DFT results

Calculations on Sr<sub>2</sub>BiAlO<sub>6</sub> (space group P2<sub>1</sub>/c) with r2SCAN shifted to the HSE06 gap yield a calculated onset–gap separation (E<sub>onset</sub> − E<sub>gap</sub>) of 0.50 eV, a threshold energy for direct absorption of 10 per micrometer of 3.06 eV, an α<sub>direct</sub> at λ = 589 nm of 0.00 per μm and an ideal solar cell efficiency for a 0.5 μm thick absorber with direct absorption only of 5.2 %.